Computed values

Formula & Symmetry & Case & Theory & E$_{form}$ [eV] \\
\hline
BaSiO3 & P212121 & neutral O vacancy, site 4a at 0.18 0.28 0.54, O-rich & r2SCAN & 5.70 \\